Compound; Symmetry; Functional; Remark; Result
ordered Sn0.5Ge0.25Si0.25; P-6m2, hexagonal; SevenNet-l3i5 (machine-learned potential); without LO-TO splitting; highest optical phonon frequency at Γ 397 1/cm
Cu3Ni; I4/mmm, tetragonal; r2SCAN-L; -; formation enthalpy 0.02 eV/atom